First-principles data

DFT-PBE run on TiSiO4 (Cmmm, No. 65), +0.5% equibiaxial strain in (001) finished: longest Ti–neighbour distance in the first coordination sphere = 2.034 Å, relative change in the (001) interplanar spacing = -0.278 %